Simulation summary

CH6F6N3As (R-3m) | HSE06+D3(BJ) | atomic volume 9.9 A^3/atom
FrRb₂SbTe₄ (I4̄2m) | HSE | mass density 4.497 g cm⁻³ | mean nearest-neighbour distance 3.101 Å | a 8.965 Å | c-axis lattice parameter 9.428 Å | mean Sb-site bond distance (CN = 4) 2.727 Å
ordered Mg₀.₂Cd₀.₆Zn₀.₂S₀.₆Se₀.₄ (Cm), Cm chemical order, 37% hetero-pairs | GGA-PBEsol (remark: doubtful: it relaxed to a cell whose proportions differ from the given one's by over 8%) | atomic volume 24.4 A^3/atom
Rb₄F₃Br (Pmmm) | SCAN | calculated direct gap Eg,dir 4.945 eV